DFT results

DFT (PBEsol) predicts that Sr2AgBi (Fm-3m) (remark: without LO-TO splitting) has a top optical phonon of 114 cm⁻¹.
hybrid DFT (HSE06) predicts that Rb2SnH5F (I4mm) (+0.75% axial strain in the [100] direction) has a volume of 18 Å³ per atom.
evGW@r2SCAN predicts that cinnabar-type HgSe (P3_221) has a calculated band gap of 1.7 eV. Measurements on HgSe (F-43m) find a band gap of 0.0 eV (zero-gap material).
SevenNet-l3i5 (machine-learned potential) predicts that BaSr4Ca4 (I4/mmm) has a bulk modulus of 14 GPa.
DFT (PBEsol) predicts that Si2SO3 (C2) (C2 ordering, 38% unlike pairs) has a volume of 16 Å³ per atom.
TPSS gives Sr2Ti2Sb2OF2 (I4/mmm) a density of states within about 0.2 eV of the Fermi level of 0.413 states/eV per atom.
vdW-DF-cx gives InGaP2 (P3m1) ((0001) in-plane biaxial strain of -0.75%) a calculated smallest direct gap of 0.709 eV. Experimentally, unstrained Ga0.5In0.5P (alloy, F-43m) has a band gap of 1.92 eV (298 K, totally disordered alloy, near 1:1 Ga:In).
SCAN gives Ta2Mo2CN3 (P3m1) (+1% [0001] uniaxial strain, lateral dimensions fixed) a calculated band gap of 0.0 eV.
DFT (PBEsol) predicts that NaIn4I5 (R-3m) ((0001)-plane biaxial strain: +3.6%, cell clamped out of plane) has an energy relative to the unstrained cell of 10.40 meV/atom and a mean in-plane stress, positive in tension of 1.119 GPa.
DFT (r2SCAN) gives Fe8GaN4 (I4/m) an energy of formation of 0.2 eV per atom.
optB88-vdW gives LaAuCu2 (R3m) a density of states within about 0.2 eV of the Fermi level of 0.625 states/eV per atom and a mean Fermi velocity of 4.352 10⁵ m/s.
vdW-DF-cx gives CaCuO2 (Cmmm) a calculated band gap of 0.0 eV. In the lab, CaCuO2 (P4/mmm) shows a band gap of 1.5 eV.
DFT (r2SCAN) predicts that W2SO5 (P4mm) has a volume of 18 Å³ per atom.
SG4 gives Ta5W2 (C2/m) ((001) in-plane biaxial strain of -0.5%) a density of states within about 0.2 eV of the Fermi level of 0.918 states/eV per atom.
MVS gives Ta2Ir12AlGa (I4/mmm) a density of states within about 0.4 eV of the Fermi level of 0.558 states/eV per atom.
SG4 predicts that VNi3Se4 (P-43m) has a calculated band gap of 0.0 eV.